Q: What does r²SCAN+rVV10 give for the reaction O-H* + AlMe3 → O-AlMe2* + CH4 (first ligand exchange) on hydroxyl-covered α-Al$_{2}$O$_{3}$(0001) surface bearing 15.3 bridging OH groups nm⁻² (1.37 nm² cell) (remark: not checked against measurements)?
A: The adsorption energy before reaction (negative if bound) is -1.72 eV, the reaction energy (from the separated reactants to the separated products) is -2.54 eV, the reaction energy (from the separated reactants to the adsorbed products, before desorption) is -2.77 eV and the desorption energy of the gaseous product is 0.23 eV.

Q: What does r²SCAN+rVV10 give for the reaction Hf(NMe2)4 → Hf(NMe2)3* + NMe2* (Hf(NMe2)4 = tetrakis(dimethylamido)hafnium) at a full inhibitor layer of ethanol (bound by EtOH → C2H5O* + ½ H2; 5.7 per nm²) on Ru(0001) (clean surface) (1.57 nm² cell) (remark: not checked against measurements; from a constrained structure, not a true saddle; the inhibitors move aside, over an unknown barrier)?
A: The transition-state energy (relative to the separated reactants) is 1.97 eV, the activation barrier (from the adsorbed state) is 2.65 eV and the shift of the transition-state energy by the inhibitor (inhibited less uninhibited surface, each at its best site) is 5.17 eV.

Task: estimate the RPBE//r²SCAN+rVV10 result for the reaction HF(g) → F(surface) + 1/2 H2(g) on F-covered Cu(111) at a coverage of 13.7 F atoms/nm², starting from the clean surface (0.66 nm² cell) (remark: r2SCAN+rVV10 missed its lab check; a rebuilt layer, which a real surface needn't reach).
Answer: mean reaction energy (from zero up to this coverage) 0.42 eV

Task: estimate the r²SCAN on PBEsol geometries result for randomly placed B atoms on Si sites in CoSi2 in Fm-3m (5.8 per 100 lattice sites, or 9% of the Si sites) (remark: many defects may have changed form on relaxing).
Answer: density of states at the Fermi level 0.30 states/(eV atom)

Task: estimate the ωB97X-D3(BJ) result for the product complex of the gas-phase reaction Al(CH3CH(CH3)O)(CH3)2 + HOSiH2OSiH2OH → Al(OSiH2OSiH2OH)(CH3)2 + CH3CH(CH3)OH (singlet; second reactant: a molecular model of a pair of neighbouring silanols; surface modeled: silica).
Answer: Al-O distance (bond that the reaction breaks) 1.94 Å, Al-O Mayer bond order (bond that the reaction breaks) 0.54, H-O distance (bond that the reaction breaks) 3.06 Å, H-O Mayer bond order (bond that the reaction breaks) 0.00, Al-O distance (bond that the reaction forms) 1.75 Å and Al-O Mayer bond order (bond that the reaction forms) 0.95

Q: What does DD-PBE0 give for F on O's site in amorphous In-Ga-Zn oxide (In:Ga:Zn = 3:1:2) (mean over sites) (remark: a learned potential made the glass; not checked against measurements; the sites that gave a value needn't be typical)?
A: The reaction energy of filling the O vacancy (negative if favourable) (from ½F2, charge 0 when empty and +1 when filled, Fermi level at the conduction band minimum) is -4.07 eV and the reaction energy of filling the O vacancy (negative if favourable) (from ½F2, charge +2 when empty and +1 when filled, Fermi level at the conduction band minimum) is -4.65 eV.

Task: estimate the r²SCAN with semicore states result for an O atom (bonded to 2 Ga and 1 Zn at 1.85 to 2.04 Å) in amorphous multicomponent oxide with In, Ga and Zn cations in a mole ratio of 1:4:1 (defect-free, quenched sample 1) (remark: such values missed their lab check; a learned potential made the glass).
Answer: quadrupole coupling C_Q of ¹⁷O 4.95 MHz

Task: estimate the harmonic transition-state theory on r²SCAN+rVV10//rev-vdW-DF2 result for Nb–Br bond cleavage in adsorbed NbBr, leaving Nb* and Br*, on NbSi$_{2}$(10$\bar{1}$2) with Si termination (remark: the same calculation in rev-vdW-DF2 missed its lab check on barriers).
Answer: log10 of the forward rate constant in s⁻¹ (200 °C) 0.8, log10 of the forward rate constant in s⁻¹ (300 °C) 2.8 and log10 of the forward rate constant in s⁻¹ (400 °C) 4.3

Q: What does a collision-limit estimate on PBE0-D3(BJ) give for the gas-phase reaction TeHMe → TeH + Me (remark: not checked against measurements; spin-orbit coupling is treated only roughly)?
A: The log10 of an upper bound on the high-pressure rate constant in s⁻¹ (200 °C) is -7.4, the log10 of an upper bound on the high-pressure rate constant in s⁻¹ (300 °C) is -3.2 and the log10 of an upper bound on the high-pressure rate constant in s⁻¹ (400 °C) is -0.2.

Task: estimate the PBEsol on r²SCAN+rVV10 geometries result for a (100)-oriented freestanding β-Ga$_{2}$O$_{3}$ (C2/m) film 6 cation layers thick (indexed on a 12.2 × 3.0 × 5.8 Å cell, 2×1 cell, with 2 × (O replaced by NH) on each face per 35 Å² cell) (remark: not checked against measurements; sensitive to the arrangement of H).
Answer: magnitude of the difference between its faces' vacuum levels 0.00 eV

Q: What does r²SCAN ΔSCF on r²SCAN+rVV10 geometries give for a surface O atom (bonded to 4 Hf; 2.9 Å below the adsorbate-free surface's top heavy atom) beside intact adsorbed acetylacetone (enol) on clean m-HfO$_{2}$(001) (coverage 0.95 per nm²) (remark: its lab check passed, but had no case like this; the surface is metastable, as it has a lower form; at best metastable, as a reacted form is lower; a bond of the surface opens)?
A: The core-level O 1s binding energy (from the vacuum level of the adsorbate-free surface, calibrated to one measured line) is 535.92 eV, the core-level O 1s binding-energy shift (relative to the substrate's own line) is -0.13 eV, the initial-state part of the O 1s shift (relative to the substrate's own line) is -0.13 eV and the final-state (screening) part of the O 1s shift (relative to the substrate's own line) is 0.00 eV.

Q: What does r²SCAN + a Boltzmann size-effect model give for MAX-phase GaV$_{2}$C (averaged over orientations, single crystal with fully diffuse surfaces) (remark: not checked against measurements; its bulk resistivity comes from a calculation that missed its lab check)?
A: The square-wire resistivity at 295 K (5 nm wide) is 52.4 μΩ cm, the square-wire resistivity at 295 K (10 nm wide) is 38.6 μΩ cm, the square-wire resistivity at 295 K (20 nm wide) is 31.8 μΩ cm and the square-wire resistivity at 295 K (50 nm wide) is 28.0 μΩ cm.

Task: estimate the harmonic transition-state theory on RPBE//rev-vdW-DF2 result for the reaction Ru(dmbd)(CO)2* → Ru(CO)2* + dmbd* on Al-terminated RuAl(100) (dmbd: 2,3-dimethylbutadiene) (remark: the saddle is mainly another motion than the bond's breaking).
Answer: log10 of the forward rate constant in s⁻¹ (200 °C) 4.9, log10 of the forward rate constant in s⁻¹ (300 °C) 6.2, log10 of the forward rate constant in s⁻¹ (400 °C) 7.2 and log10 of the backward rate constant in s⁻¹ (300 °C, per site at unit coverages) -2.5

Q: What does PBEsol + defect scattering theory give for substitutional P (PNb) in cubic Nb in Im$\bar{3}$m, No. 229?
A: The residual resistivity in the dilute limit is 4.89 μΩ cm per at.%.

Q: What does optB88-vdW//rev-vdW-DF2 give for CH$_{3}$C(O)NC on Ir(111) (remark: the same calculation in rev-vdW-DF2 missed its lab check)?
A: The formation energy (against CH4(g), NH3(g), H2O(g) and H2(g)) is 3.28 eV.

Task: estimate the LAK + defect scattering theory result for an interstitial Cl atom ($\mathrm{Cl_{i}}$) in tetragonal tungsten silicide (WSi$_{2}$) in I4/mmm, No. 139 (remark: not checked against measurements; only the initial slope, as a whole at.% may add far less; may not be converged with the cell's size).
Answer: residual resistivity in the dilute limit (averaged over directions) 51.0 μΩ cm per at.%

Task: estimate the transition-state theory on optB88-vdW//r²SCAN+rVV10 result for the reaction [C6H5N]H* + Ru(EtCp)2 → [C6H5N]Ru(EtCp)* + EtCpH (Ru(EtCp)2 = bis(ethylcyclopentadienyl)ruthenium) at a full inhibitor layer of aniline (bound by aniline → C6H6N* + ½ H2; 3.4 per nm²) on bare WC(0001), ending in W (0.88 nm² cell, gas at 10 Pa) (remark: not checked against measurements; crowded by its periodic images; the product can fall back, so it assumes a further step that takes 1 s; with estimated vibrations).
Answer: log10 of the net rate per site in s⁻¹, ignoring competing reactions (150 °C) -11.9, log10 of the net rate per site in s⁻¹, ignoring competing reactions (250 °C) -12.1 and log10 of the net rate per site in s⁻¹, ignoring competing reactions (350 °C) -12.0

Q: What does B2GP-PLYP-D3(BJ)//ωB97X-D3(BJ) give for the gas-phase dissociative ionization e⁻ + Ta(O)Me3 → Ta(O)Me2⁺ + CH3 + 2 e⁻ (remark: not checked against measurements)?
A: The thermochemical threshold energy at 0 K is 10.67 eV.

Q: What does LAK on r²SCAN geometries give for an O atom (bonded to 1 In, 1 Ga and 1 Zn; 2.25 Å from the defect) at interstitial H (charge +1; as a hydroxyl; nearest metals In at 2.5 Å, Zn at 2.5 Å, Zn at 2.7 Å, Zn at 2.7 Å and In at 2.7 Å) in amorphous InGaZnO$_{4}$ cooled from the melt at 270 K/ps (remark: such values missed their lab check; a learned potential made the glass)?
A: The quadrupole coupling C_Q of ¹⁷O is 4.65 MHz.

Task: estimate the r2SCAN meta-GGA result for calcium-doped Hf$_{0.5}$Zr$_{0.5}$O$_{2}$ in the polar Pca2_1 phase, Ca on 3.12% of cation sites with compensating V_O on 1.56% of O sites ((001) film at -1% biaxial strain, one quasi-random Zr16Hf15CaO63 cell, single domain, axis 1 the long one and 3 along the polarization as counted from fluorite) (remark: not checked against measurements).
Answer: piezoelectric constant e33 -0.90 C/m², piezoelectric constant e31 -1.03 C/m², piezoelectric constant e32 -1.57 C/m², piezoelectric constant e15 -0.12 C/m² and piezoelectric constant e24 0.71 C/m²

Q: What does rev-vdW-DF2 give for CH$_{2}$NC* on the Si-terminated RhSi(011) surface (MnP structure type, axes b < a < c)?
A: The net Bader charge on the adsorbate is -0.79 e, the work function change on adsorption (one adsorbate per 1.58 nm²) is -0.10 eV and the highest harmonic wavenumber of the adsorbate is 3002 cm-1.

Q: What does ωB97M(2)//PBE0-D3(BJ) give for the gas-phase reaction Ni(dmamp)2 + H2O → Ni(OH)(dmamp) + Hdmamp (dmamp: 1-dimethylamino-2-methyl-2-propoxo) (remark: not checked against measurements; the saddle lies below the separated products; far from the other functionals; a ground state's spin is unsure; the products need a change of spin; the barrier from the reactants' complex may be much higher)?
A: The activation enthalpy at 298 K (one step, from separated reactants) is 75.0 kJ/mol.

Task: estimate the rev-vdW-DF2 result for an adlayer of MeCp on Hf/N-terminated HfN(100) (1.54 nm² cell) (remark: not checked against measurements; the program warned about an electronic state).
Answer: mean formation energy per adsorbate (3.9 per nm², against CH4(g) and H2(g)) 5.20 eV and mean formation energy per adsorbate (4.5 per nm², against CH4(g) and H2(g)) 5.51 eV

Q: What does HSE06 on r²SCAN geometries (VASP) give for Tl substituting for Ge at an extrinsic stacking fault (ESF) on (111) in cubic Ge in Fd$\bar{3}$m, No. 227 (charge -1) (remark: not checked against measurements)?
A: The segregation energy (on the site nearest the fault plane, negative if bound) is 0.016 eV and the segregation energy (on the lowest site near the fault, negative if bound) is -0.032 eV.